Calculated properties

crystal & functional & remark & result \\
\hline
Zn in place of one W atom 2.2 Å below the W(110) surface & rev-vdW-DF2 & - & h_Zn above the clean-surface top atomic plane -2.19 Å; off-center displacement of Zn 0.02 Å; minimum Zn–W interatomic distance 2.76 Å; Bader charge on Zn 0.02 e; Δr_max (host atoms) 0.08 Å \\
substitutional Zn at a top-layer Si site of the Si-terminated TaSi2(10-12) surface & rev-vdW-DF2 & - & h_Zn above the clean-surface top atomic plane 0.19 Å; off-center displacement of Zn 0.23 Å; minimum Zn–Si interatomic distance 2.63 Å; minimum Zn–Ta interatomic distance 2.73 Å; Bader charge on Zn -0.12 e; Δr_max (host atoms) 0.07 Å \\
Zn_Al in CuAl2(001) (θ phase, Al termination, depth 2.3 Å) & rev-vdW-DF2 & run without spin, though it may be magnetic & h_Zn above the clean-surface top atomic plane -2.35 Å; off-center displacement of Zn 0.07 Å; minimum Zn–Cu interatomic distance 2.57 Å; minimum Zn–Al interatomic distance 2.64 Å; Bader charge on Zn -0.21 e; Δr_max (host atoms) 0.12 Å \\
Zn_Rh in Rh(111) (site depth 4.3 Å) & rev-vdW-DF2 & - & h_Zn above the clean-surface top atomic plane -4.35 Å; off-center displacement of Zn 0.01 Å; minimum Zn–Rh interatomic distance 2.69 Å; Bader charge on Zn 0.45 e; Δr_max (host atoms) 0.03 Å \\
substitutional zinc impurity on a host site 4.6 Å below the stepped (211) face of iridium & rev-vdW-DF2 & - & h_Zn above the clean-surface top atomic plane -4.60 Å; off-center displacement of Zn 0.01 Å; minimum Zn–Ir interatomic distance 2.72 Å; Bader charge on Zn 0.59 e; Δr_max (host atoms) 0.03 Å \\